First-principles data

| Compound | Symmetry | Functional | Remark | Result |
|---|---|---|---|---|
| TiTaAl$_2$ | Cmmm | PBEsol | without LO-TO splitting | ω$_{max}$(Γ) 336 cm^-1 |
| Ca$_2$FeCo$_3$Si$_2$P$_2$ | C2 | MACE-MPA-0 (machine-learned potential) | - | G$_{Hill}$ 70.99 GPa; Young's modulus (Voigt–Reuss–Hill average) 170.6 GPa; highest Gamma-point phonon wavenumber of the calculated cell 360.0 cm^-1; formation energy referenced to the I4mm phases of CaCo$_2$SiP and CaFe$_2$SiP -9.785 meV/atom; Voigt-Reuss-Hill Poisson ratio ν$_{VRH}$ 0.202; polycrystalline P-wave velocity 6.254 km s⁻¹ |